Simulation summary

Formula  Theory  Remark  Log10 of an upper bound on the high-pressure rate constant in s⁻¹ (200 °C)  Log10 of an upper bound on the high-pressure rate constant in s⁻¹ (300 °C)  Log10 of an upper bound on the high-pressure rate constant in s⁻¹ (400 °C)
gas-phase reaction SiH3Cl → SiH2Cl + H  a collision-limit estimate on r²SCAN-D4//PBE0-D3(BJ)  not checked against measurements  -23.0  -16.0  -11.0